When a MgCoAs(110) slab in Pnma, #62 (5.0 Å thick) is calculated with GGA-PBEsol, the work function φ is 4.13 eV. When a neutral vacancy on the N sublattice (V_N) (next to 2 Ti and 4 Zr) in ZrTi₂N₃ in I4/mmm, #139 (supercell size: 30 atoms) is calculated with r²SCAN, the mean density of states in a window of roughly ±0.4 eV centred on EF is 0.413 states/eV per atom. We ran r²SCAN+D3(BJ) on Ti substituting for Ta (6-fold site) in ZrTa2 in P63/mmc (1 in 24) and found that its mean density of states in a window of roughly ±0.4 eV centred on EF is 1.475 states/eV per atom. We ran DD-RSH-CAM on SrCaMg₄Al₄N₈ in P1, #1 and found that its E_onset (α = 10 μm⁻¹) is 4.848 eV, its reflectivity at 589 nm is 13.06 %, its refractive index n (λ = 589 nm) is 2.132, its optical extinction coefficient at a wavelength of 589 nm is 0.000, its refractive index n (λ = 193 nm) is 2.635 and its optical extinction coefficient at a wavelength of 193 nm is 1.032.